We ran PBEsol on CrS2 (space group Fd-3m) (started as R-3m) and found that its calculated E_g is 0.00 eV.

When As1 Ga7 Sb6 (space group R3m) is calculated with PBE, the ρ_calc is 5.264 g/cm³, the average nearest-neighbor distance is 2.645 Å, the a-axis length is 4.354 Å, the unit-cell edge length c is 74.56 Å and the mean distance d_avg of the 4 nearest atoms from the Sb site is 2.679 Å.

We ran PBE on Ge1 N2 Sn1 (space group I-42d) (16 GPa) and found that its calculated E_g is 0.00 eV.

When O4 Ta1 V1 (space group P-4m2) is calculated with PBEsol, the largest atomic spin magnetic moment is 1.785 Bohr magnetons.